Computed values

amorphous SrTiO₃ with one added Co atom, charge state +2, averaged over cells | DFT-r2SCAN (remark: a learned potential made the glass) | Bader atomic charge of Co at the migration starting point 1.26 e | total spin moment at the initial state (IS) of the hop 3 Bohr magnetons | d_min(Co–X), X = any atom, migration initial state 1.92 Å | network deformation energy of the glass in the initial configuration of the diffusion hop 2.53 eV
the reaction HCOOH* → CHOH* + O* on Rh(111) precovered with 3.0 PF3 per nm², 1.01 nm² cell | optB88-vdW//rev-vdW-DF2 (remark: the same calculation in rev-vdW-DF2 missed its lab check on clean surfaces' barriers; the barrier may be too high, as the path starts above the reactants' lowest state) | activation energy (E_a) relative to the adsorbed reactant state 1.05 eV
beta-Ga₂O₃, selenium-for-oxygen substitution (SeO), O site in a shell of 3 Ga, mean radius 1.91 Å, charge states +1 and 0 with net moments of 1 μB and 0 μB respectively | DD-r2SCAN (remark: one charge is never the lowest (negative U); the host also self-traps holes; such barriers missed their lab check, and real ones can be far lower) | Marcus barrier for hole capture in charge state 0 0.26 eV
isolated Ag adatom at the B-type step (triangular microfacet) on Al(111) | transition-state theory on r2SCAN+rVV10 (remark: this method missed its lab check on barriers) | per-path rate constant for hopping along the foot of the step at 25 °C 25000 s⁻¹ | per-path rate constant for hopping along the foot of the step at 100 °C 970000 s⁻¹ | per-path rate constant for hopping along the foot of the step at 250 °C 6.4e+07 s⁻¹ | per-path rate constant for hopping along the foot of the step at 400 °C 6.5e+08 s⁻¹
reaction chd* → cyclo[CH₂CHCHCHCHCH]* + H* on Ru(0001) precovered with 2.9 CH₂CHCH₂ per nm², 1.02 nm² cell, chd: 1,3-cyclohexadiene | rev-vdW-DF2 | breaking C-H bond distance at the TS 1.43 Å | magnitude of the imaginary frequency at the transition state in the rigid-slab approximation 720 cm^-1 | q_Bader(ads) at the TS -0.48 e | zero-point vibrational energy correction to the forward reaction barrier -0.11 eV
O-vacancy defect near the interface of an amorphous Al₂O₃ film on amorphous SiO₂, z = 5.2 Å into amorphous Al₂O₃, with z = 0 at interface 1 | TASK (remark: one site in one model; a metastable level in HSE06; a nearby site is lower; a lower state of another sort isn't counted; includes a wider rearrangement of the stack; a lower structure may be missing; the same calculation in HSE06 missed its lab check) | thermodynamic charge-state transition energy (+2/+1) measured from the valence band top of amorphous Al₂O₃ 4.25 eV
ZnO, magnesium-for-zinc substitution adjacent to an aluminum-for-zinc substitution (MgZn–AlZn), charge +1, Cs symmetry, atom: the defect's Mg, with 4 O as neighbours | DFT-r2SCAN | largest wavenumber from the one-atom partial Hessian (rest of the lattice frozen) 406 cm^-1 | second-highest vibrational wavenumber from the single-atom partial Hessian (all other atoms frozen) 394 cm^-1 | lowest vibrational wavenumber from the single-atom partial Hessian (all other atoms frozen) 371 cm^-1
Si–O bond cleavage in SiF₃-OSi(OH)₃ (a cluster model of SiO₂) by HF in aqueous solution, 6 additional explicit H₂O, etchant at 1 mol L⁻¹, associative reaction path | LC-ωPBE-D3(BJ)/SMD//B3LYP-D4 (remark: this method missed its lab check) | relative Gibbs energy of the pre-reactive complex (25 °C, separated reactants as zero) 17.3 kJ mol⁻¹ | relative Gibbs energy of TS1 (Si-F bond forming and H transfer, 25 °C, separated reactants taken as zero) 29.7 kJ mol⁻¹ | ΔG(INT1, adduct) at 25 °C relative to separated reactants -13.2 kJ mol⁻¹ | ΔG(separated reactants → transition state 2) for forming the Si–O bond at 25 °C 11.2 kJ mol⁻¹ | G(INT2, adduct) − G(separated reactants) at 25 °C -8.5 kJ mol⁻¹ | TS3 free energy referenced to the free reactants (H transfer, 25 °C) -8.3 kJ mol⁻¹
non-crystalline In-Zn oxide of metal composition In:Zn = 5:1, Zn atom (neighbours O at 1.96, 1.96, 1.96 and 2.03 Å; nearest metal In at 3.07 Å; 2.4 Å from the defect) at interstitial H (charge +1; as a hydroxyl; nearest metals Zn at 2.4 Å, In at 2.6 Å, In at 2.7 Å, In at 2.8 Å and Zn at 2.8 Å) | DFT-r2SCAN (remark: not checked against measurements; a learned potential made the glass; without the cell's charged background, about 0.2 eV higher per unit of positive charge; with the core hole its sign may differ) | Zn 1s binding energy shift without final-state effects, relative to the Zn average in the defect-free film 0.25 eV | initial-state Zn 1s core-level shift (CLS) from the same atom's binding energy in the pristine structure 0.33 eV
AlH(CH₃)₂* → Al(CH₃)₂* + H* on Al₃Ti(110), Al-terminated, 3.6 CH₃CH(CH₃)O nm⁻² precoverage, simulation cell of 1.4 nm² in the surface plane | harmonic transition-state theory on r2SCAN+rVV10//rev-vdW-DF2 (remark: the same calculation in rev-vdW-DF2 missed its lab check on clean surfaces' barriers; the layer rearranges into a higher form than its reference, and a lower one may exist; the barrier may be too low, as DFT didn't follow the whole path) | log10 of the reactive sticking probability at 300 °C, assuming no blocking by the layer -4.2
P-4m2 Si₃Ge with 1.04% of the Si atoms replaced by P (3.8×10²⁰ cm⁻³), ordered alloy, supercell with periodic neutral dopants, site neighbouring 4 Si, lattice constants from r2SCAN for the undoped host, -42m site, no spin-orbit | DFT-r2SCAN (remark: not checked against measurements; another form is close in energy, and other methods may prefer it) | rigid-band E_F − E_CBM of the pure host at equal electron concentration 0.299 eV | g(E_F) of the undoped host in the rigid-band model at equal electron concentration 3.1e+21 per eV per cm³
HfZrO₄ (Pc), interstitial hydrogen atom adjacent to an yttrium-for-zirconium substitution (Hᵢ–Y_Zr), polar orthorhombic phase, Hf and Zr in alternate (001) planes, charge +1, spin 1/2, about C1 symmetry, nucleus: Y with 8 O at 2.14 to 3.02 Å and 1 H at 2.74 Å, part of the defect, 2.4 Å from the atom with the most spin | DFT-HSE06 (remark: a lower, rearranged state exists) | N↑ − N↓ in the atom's Voronoi cell -0.001 electrons | d-projected spin magnetization within the atom's PAW sphere -0.002 electrons
Si2N2O (Cmc21), N on O's site next to O on N's site, charge -1, spin 1/2, about C1 symmetry, nucleus: Si with 1 O at 1.61 Å and 2 N at 1.75 Å, with the most spin | DD-PBE0 on HSE06 geometries (remark: this charge is never the stable one) | N↑ − N↓ in the atom's Voronoi cell 0.627 electrons
thermal ALD of Ni2Al3 on Al-terminated Ni2Al3(10-11) from NiCp(NO), then Al(CH3)2Cl, then H2, doses: 10 Pa for 2 s then 100 Pa for 10 s then 100 Pa for 10 s, with 5 s purges | a mean-field microkinetic model on rev-vdW-DF2 (worse than guessing on published processes) (remark: this model missed its lab check; growth from the precursor alone may be false; the model has no sink for the precursor's carbon, so any that stays limits growth; saturation is unsure, as dense layers rebuild the surface; no growth of Ni2Al3, with solid AlN favoured; that may be false, as this functional puts deposition too far uphill) | net growth per cycle (GPC) of Al at 100 °C 0.00 atoms/nm² | net growth per cycle (GPC) of Ni at 100 °C 0.00 atoms/nm² | net growth per cycle (GPC) of Al at 300 °C 0.50 atoms/nm² | net growth per cycle (GPC) of Ni at 300 °C 0.00 atoms/nm²
non-crystalline Ga-Zn oxide of metal composition Ga:Zn = 5:1, O atom (bonded to 3 Ga; 2.81 Å from the defect) at an O vacancy (charge 0; the missing O was bonded to 3 Ga; nearest metals Ga at 1.4 Å, Ga at 1.6 Å, Ga at 2.6 Å, Ga at 3.3 Å and Ga at 3.3 Å) | DFT-r2SCAN (remark: such values missed their lab check; a learned potential made the glass; includes a lasting rearrangement of the glass) | electric quadrupole coupling constant C_Q of the O-17 nucleus 5.98 MHz | EFG asymmetry parameter η 0.58
monolayer SiSe (SnS type), polar initial guess, then relaxed | DFT-r2SCAN (remark: not checked against measurements; another form is lower than the polar one) | armchair lattice constant 4.902 Å | lattice parameter (zigzag) 3.550 Å | thickness between the outermost atomic planes 2.55 Å | polar cation displacement along the armchair direction 0.790 Å